First-principles data

Formula & Symmetry & Case & Method & Remark & Surface energy [J/m²] \\
\hline
Zr$_{2}$Pt$_{2}$Ga(010) surface & C2/c, No. 15 & 5.6 Å film & vdW-DF2 & doubtful: it includes the strain energy of another functional's geometry & 1.20 \\
Mo2Ru5 & R-3m & (11-20) surface, 6.7 Å film & vdW-DF3-opt1 & doubtful: it includes the strain energy of another functional's geometry & 3.02 \\
pyrite-type SiN$_{2}$(110) surface & - & 4.7 Å film & PET-OMat-S (machine-learned potential) & - & 4.19 \\
Ca$_{3}$LaGe$_{2}$(110) surface & Pmc2$_{1}$, No. 26 & 12.7 Å film & vdW-DF2 & doubtful: it includes the strain energy of another functional's geometry & 0.83 \\
PdNiIn3 & P-3m1 & (10-10) surface, 11.5 Å film & LDA & doubtful: it includes the strain energy of another functional's geometry & 1.55 \\
V$_{4}$Mo$_{4}$Cr(110) surface & I4/mmm, No. 139 & 6.4 Å film & r²SCAN & - & 2.88 \\
Au6Ag5In & Immm & (001) surface, 6.1 Å film & PET-MAD-S 1.6 (machine-learned potential) & - & 1.07 \\
Au$_{5}$Cu(010) surface & Cmmm, No. 65 & 12.2 Å film & HSE12s & doubtful: it includes the strain energy of another functional's geometry & 0.87 \\
V$_{2}$Pt(110) surface & I4/mmm, No. 139 & 9.3 Å film & HSE & doubtful: it includes the strain energy of another functional's geometry & 2.80 \\
YNbN$_{2}$O(010) surface & Pmc2$_{1}$, No. 26 & 6.2 Å film & HISS & doubtful: it includes the strain energy of another functional's geometry & 0.79 \\
MnFeS$_{3}$(110) surface & P2$_{1}$/m, No. 11 & 11.2 Å film & r²SCAN & doubtful & 0.97 \\
Sc2Mn2Ga2C & C2/m & (100) surface, 13.0 Å film & r²SCAN & doubtful: the cells may be in different spin or electronic states, so their differences needn't come from the stated change & 1.05 \\
Sc3P & Pnma & (010) surface, 8.3 Å film & GGA-PBEsol & - & 1.58 \\
Ti$_{5}$NbRu$_{6}$(001) surface & Immm, No. 71 & 19.5 Å film & GGA-PBEsol & - & 2.74 \\
V$_{4}$Cr$_{5}$(110) surface & I4/mmm, No. 139 & 6.1 Å film & HISS & doubtful: it includes the strain energy of another functional's geometry & 3.43 \\
BaGa$_{2}$Ge$_{2}$(010) surface & Cmcm, No. 63 & 10.7 Å film & HSE & doubtful: it includes the strain energy of another functional's geometry & 0.70 \\
NiCu$_{2}$Al$_{3}$(101) surface & P4/mmm, No. 123 & 11.2 Å film & HSE03 & doubtful: it includes the strain energy of another functional's geometry & 1.56 \\
Zr$_{2}$PtGe$_{2}$(100) surface & P4/mbm, No. 127 & 6.5 Å film & HSE & doubtful: it includes the strain energy of another functional's geometry & 1.68 \\
Ba2ZnSn & P21/m & (010) surface, 14.4 Å film & r²SCAN+SOC & doubtful: it includes the strain energy of another functional's geometry & 0.56 \\
Cs$_{3}$F$_{2}$Cl(10-10) surface & P-3m1, No. 164 & 3.8 Å film & GGA-PBEsol & - & 0.21 \\
uranium borocarbide(100) surface & Cmcm, No. 63 & 9.0 Å film & r²SCAN+SOC & doubtful: it includes the strain energy of another functional's geometry & 2.84 \\
Mg$_{2}$PtSn(110) surface & P4/mmm, No. 123 & 4.4 Å film & GGA-PBEsol & - & 0.92 \\
La$_{4}$RuAu(110) surface & C2/c, No. 15 & 13.9 Å film & GGA-PBEsol & - & 0.73 \\
BaPd2Al5 & Immm & (100) surface, 10.4 Å film & GGA-PBEsol & - & 1.23 \\